Computed values

Calculations on SnSi3O8 (space group C2) with LDA yield an E_f of -2.6 eV atom⁻¹.